crystal	case	method	remark	high-frequency relative permittivity ε∞ perpendicular to c	electronic contribution-only relative permittivity ε∞,33, 3 ∥ c
Lu-doped wurtzite Al0.67Sc0.33N with Lu on 12.5% of cation sites	fully relaxed, single Al26Sc16Lu6N48 SQS	PBEsol	the same calculation in r2SCAN+rVV10 missed its lab check	5.74	6.10
Al0.67Sc0.33N (wurtzite), Ca content 8.33% and Hf content 8.33% of cation sites	fully relaxed, single Al24Sc16Hf4Ca4N48 SQS	r2SCAN+rVV10	this method missed its lab check	5.30	5.59
B-doped wurtzite Al0.67Sc0.33N with B on 8.33% of cation sites	(0001) film, εxx = εyy = -3%, single SQS cell (Al28Sc16B4N48)	r2SCAN+rVV10	this method missed its lab check	5.11	5.29
wurtzite AlN with Nd on 4.17% of the cation sites	stress-free, one quasi-random Al46Nd2N48 cell	PBEsol	the same calculation in r2SCAN+rVV10 missed its lab check	4.80	4.98
AlN (wurtzite), Ca content 8.33% and Zr content 8.33% of cation sites	fully relaxed, single Al40Ca4Zr4N48 SQS	HSE06	the same calculation in r2SCAN+rVV10 missed its lab check	4.52	4.72
AlN (wurtzite), Ca content 16.7% and Hf content 16.7% of cation sites	(0001) film, εxx = εyy = +3%, single SQS cell (Al32Ca8Hf8N48)	PBEsol	the same calculation in r2SCAN+rVV10 missed its lab check	5.48	5.77
AlN (wurtzite), Si content 6.25% of cation sites, compensating cation vacancies 2.08% of cation sites	(0001) film, εxx = εyy = +1%, single SQS cell (Al44Si3N48)	r2SCAN+rVV10	this method missed its lab check	4.23	4.39
wurtzite AlN with Sr on 8.33% of the cation sites and Ge on 8.33% of the cation sites	stress-free, one quasi-random Al40Sr4Ge4N48 cell	r²SCAN	the same calculation in r2SCAN+rVV10 missed its lab check	4.54	4.69
wurtzite Al0.67Sc0.33N with 8.33% Si on the cation sublattice and 8.33% C on the anion sublattice	fully relaxed, single Al28Sc16Si4C4N44 SQS	HSE06	the same calculation in r2SCAN+rVV10 missed its lab check	4.97	5.25
GaN (wurtzite), Zn content 6.25% and Mo content 2.08% of cation sites	fully relaxed, single Ga44Zn3MoN48 SQS	r²SCAN	the same calculation in r2SCAN+rVV10 missed its lab check	5.68	5.92
wurtzite ZnO with Mg on 8.33% of the cation sites	stress-free, one quasi-random Zn44Mg4O48 cell	r²SCAN	the same calculation in r2SCAN+rVV10 missed its lab check	4.12	4.19
AlN (wurtzite), Mg content 16.7% and Zr content 16.7% of cation sites	(0001) film, εxx = εyy = +3%, single SQS cell (Al32Mg8Zr8N48)	r²SCAN	the same calculation in r2SCAN+rVV10 missed its lab check	4.97	5.21
Gd-doped wurtzite GaN with Gd on 33.3% of cation sites	(0001) film, εxx = εyy = 0%, single SQS cell (Ga32Gd16N48)	LDA	the same calculation in r2SCAN+rVV10 missed its lab check	6.75	6.77
Zn0.67Mg0.33O (wurtzite), Ga content 12.5% of cation sites, compensating cation vacancies 6.25% of cation sites	fully relaxed, single Zn23Mg16Ga6O48 SQS	r²SCAN	the same calculation in r2SCAN+rVV10 missed its lab check	3.47	3.53
wurtzite AlN with Dy on 25% of the cation sites	stress-free, one quasi-random Al36Dy12N48 cell	HSE06	the same calculation in r2SCAN+rVV10 missed its lab check	4.82	4.93
Y-doped wurtzite Al0.67Sc0.33N with Y on 16.7% of cation sites	(0001) film, εxx = εyy = +1%, single SQS cell (Al24Sc16Y8N48)	r2SCAN+rVV10	this method missed its lab check	5.43	5.65
wurtzite GaN with La on 8.33% of the cation sites	stress-free, one quasi-random Ga44La4N48 cell	HSE06	the same calculation in r2SCAN+rVV10 missed its lab check	5.43	5.54
Al0.75Sc0.25N (wurtzite), Hf content 6.25% of cation sites, compensating cation vacancies 2.08% of cation sites	(0001) film, εxx = εyy = 0%, single SQS cell (Al32Sc12Hf3N48)	PBEsol	the same calculation in r2SCAN+rVV10 missed its lab check	5.43	5.81
Ca-substituted wurtzite Al0.75Sc0.25N, 6.25% on cation sites, with 2.08% of N sites vacant to compensate	fully relaxed, single Al33Sc12Ca3N47 SQS	r²SCAN	the same calculation in r2SCAN+rVV10 missed its lab check	4.90	5.14
AlN (wurtzite), Ga content 12.5% and Lu content 12.5% of cation sites	fully relaxed, single Al36Ga6Lu6N48 SQS	LDA	the same calculation in r2SCAN+rVV10 missed its lab check	5.00	5.19
wurtzite ZnO with Mg on 33.3% of the cation sites	(0001) film at +2% biaxial strain, one quasi-random Zn32Mg16O48 cell	PBEsol	the same calculation in r2SCAN+rVV10 missed its lab check	4.14	4.21
wurtzite AlN:La with 16.7% cation substitution and La columns running along the c axis	unstrained Al40La8N48 supercell	LDA	the same calculation in r2SCAN+rVV10 missed its lab check	5.57	5.48
AlN in the wurtzite structure	(0001) thin film under 0% biaxial strain	LDA	the same calculation in r2SCAN+rVV10 missed its lab check	4.44	4.67
wurtzite GaN with Y on 33.3% of the cation sites	(0001) film at +2% biaxial strain, one quasi-random Ga32Y16N48 cell	PBEsol	the same calculation in r2SCAN+rVV10 missed its lab check	6.69	6.73
La-doped wurtzite Al0.75Sc0.25N with La on 2.08% of cation sites	fully relaxed, single Al35Sc12LaN48 SQS	r²SCAN	the same calculation in r2SCAN+rVV10 missed its lab check	4.91	5.08
Al0.75Sc0.25N (wurtzite), Hf content 18.8% of cation sites, compensating cation vacancies 6.25% of cation sites	fully relaxed, single Al24Sc12Hf9N48 SQS	r2SCAN+rVV10	this method missed its lab check	5.42	5.92
GaN (wurtzite), Ca content 8.33% and Ta content 4.17% of cation sites	fully relaxed, single Ga42Ca4Ta2N48 SQS	HSE06	the same calculation in r2SCAN+rVV10 missed its lab check	5.23	5.37
wurtzite AlN:Mg,Hf (25 cation% Mg, 25 cation% Hf, substituted only in every second basal plane)	unstrained Al24Mg12Hf12N48 supercell	r2SCAN+rVV10	this method missed its lab check	5.12	5.35
AlN (wurtzite), Mg content 16.7% and Ta content 8.33% of cation sites	(0001) film, εxx = εyy = +3%, single SQS cell (Al36Mg8Ta4N48)	LDA	the same calculation in r2SCAN+rVV10 missed its lab check	4.98	5.32
Y-doped wurtzite AlN with Y on 33.3% of cation sites	fully relaxed, single Al32Y16N48 SQS	LDA	the same calculation in r2SCAN+rVV10 missed its lab check	5.63	5.71
Zn0.67Mg0.33O (wurtzite), In content 8.33% of cation sites, compensating cation vacancies 4.17% of cation sites	fully relaxed, single Zn26Mg16In4O48 SQS	r2SCAN+rVV10	this method missed its lab check	3.69	3.78
Ca-doped wurtzite ZnO with Ca on 8.33% of cation sites	(0001) film, εxx = εyy = -2%, single SQS cell (Zn44Ca4O48)	PBEsol	the same calculation in r2SCAN+rVV10 missed its lab check	4.84	5.00